DFT results

[r²SCAN+U] Cu₂CdWO₆ (No. 61), temperature: 300: four-phonon contribution to the total scattering rate of heat-carrying phonons at 300 K (BTE, r2SCAN+U) = 9.7 %, Λ50 (r2SCAN+U phonon BTE, 300 K) = 52.1 nm
[r²SCAN+U] CuMnPt₂O₆ (No. 65), temperature: 300: four-phonon contribution to the total scattering rate of heat-carrying phonons at 300 K (BTE, r2SCAN+U) = 11.8 %, Λ50 (r2SCAN+U phonon BTE, 300 K) = 123.0 nm